Computed values

α-SrSiO3 (space group C2/c), +3.6% biaxial strain in the (001) plane, other dimensions held
functional: DFT (PBEsol)
remark: doubtful: two programs disagree under PBEsol
energy relative to the unstrained cell: 17.06 meV/atom

TiS (space group P-6m2), +0.75% shear strain between [1-100] and [0001]
functional: r2SCAN meta-GGA
density of states within about 0.2 eV of the Fermi level: 0.163 states/eV per atom
mean Fermi velocity: 2.415 10⁵ m/s
energy relative to the unstrained cell: 0.376 meV/atom
shear stress: 1.081 GPa

BKP2Rb2 (space group No. 139)
functional: PET-OMat-S (machine-learned potential)
remark: without LO-TO splitting
highest zone-center phonon: 1097 cm⁻¹

RhV (space group No. 65), (100) biaxial strain, ε = +4.5%
functional: r2SCAN meta-GGA
lowest optical phonon at the zone centre (negative if imaginary): 118.6 cm⁻¹

ZnS (zinc(II) sulfide) (space group No. 160)
functional: DD-r2SCANH
computed smallest direct gap: 3.900 eV
observed: ZnS (β, F-43m): band gap = 3.6 eV (0 K)

ordered Sc0.5Ga0.5N (space group No. 166)
functional: M05-2X
computed smallest direct gap: 7.496 eV

Rh3TaTi4 (space group No. 123)
functional: DFT (PBEsol)
lowest optical phonon at the zone centre (negative if imaginary): 67.85 cm⁻¹

CuMg4Pt (space group No. 97)
functional: PET-MAD-S 1.6 (machine-learned potential)
lowest optical phonon at the zone centre (negative if imaginary): 112.3 cm⁻¹

HfMg2N4Ti (space group No. 10), [001] axis strained uniaxially by +0.5%
functional: r2SCAN meta-GGA
energy relative to the unstrained cell: 0.335 meV/atom
uniaxial stress, positive in tension: 2.234 GPa

Na2CuAg3Cl6 (space group C2)
functional: PET-OMat-S (machine-learned potential)
shear modulus (Hill average): 3.93 GPa
Young's modulus (Hill average): 11.23 GPa
highest zone-centre vibration of the computed cell: 220.3 cm⁻¹
Poisson's ratio (Hill average): 0.429
longitudinal speed of sound in a polycrystal: 3.078 km/s
transverse speed of sound in a polycrystal: 1.086 km/s

ordered AlP0.4As0.6 (space group No. 119)
functional: r2SCAN+D4
remark: without LO-TO splitting
highest zone-center phonon: 455 cm⁻¹

CaV2O6 (calcium metavanadate) (space group No. 12), (001) in-plane biaxial strain of -4.5%, no out-of-plane cell relaxation
functional: DFT (PBEsol)
lowest optical phonon at the zone centre (negative if imaginary): 120.3 cm⁻¹
mean electronic relative permittivity: 4.080
long-wavelength refractive index (mean over directions): 2.020

corundum-type vanadium trioxide
functional: OFR2
density of states within about 0.4 eV of the Fermi level: 0.614 states/eV per atom
spin polarisation near the Fermi level: 84.64 %
largest spin moment on one atom: 1.870 μB
observed: ordered moment = 1.2 μB (for V)

CaAuSb (space group P63mc), +2.4% uniaxial strain along [1-100], other dimensions held
functional: PET-OMat-S (machine-learned potential)
lowest optical phonon at the zone centre (negative if imaginary): 38.75 cm⁻¹

Cs2H5KOZr (space group No. 107), [100] axis strained uniaxially by +0.5%
functional: r2SCAN meta-GGA
lowest optical phonon at the zone centre (negative if imaginary): 56.05 cm⁻¹
mean electronic relative permittivity: 2.991
long-wavelength refractive index (mean over directions): 1.730

ordered TaW0.5Mo0.5 (space group No. 225)
functional: DFT (PBEsol)
lowest optical phonon at the zone centre (negative if imaginary): 167.9 cm⁻¹